DFT results

We ran PBEsol ΔSCF on r2SCAN+rVV10 geometries on an N atom (in a molecule with no bond to the surface; bonded to H and 2 C; accepting an H bond from O) of intact adsorbed HNEt2 on α-cristobalite SiO2(101) with 4.9 single silanols per nm² (coverage 0.61 per nm²) (remark: its lab check passed, but had no case like this; at best metastable, as a reacted form is lower) and found that its N 1s core ionization energy (relative to the vacuum level of the surface with no adsorbate, calibrated using one experimental peak) is 405.29 eV.

When an N atom (in a molecule with no bond to the surface; bonded to 2 C and Hf; accepting an H bond from N; one of 4 alike) of intact adsorbed Hf(NEtMe)4 on β-Si₃N₄(0001) (6.0 NH₂/nm², 6.0 NH/nm²) (coverage 0.67 × 10¹⁴ cm⁻²) is calculated with r2SCAN ΔSCF on r2SCAN+rVV10 geometries (remark: its lab check passed, but had no case like this), the N 1s core ionization energy (relative to the vacuum level of the surface with no adsorbate, calibrated using one experimental peak) is 402.10 eV, the binding energy offset of the nitrogen 1s photoemission peak from the substrate's own peak is 1.68 eV, the initial-state N 1s chemical shift referenced to the substrate signal is 1.42 eV and the N 1s core-level shift from the substrate line (final-state part only) is 0.26 eV.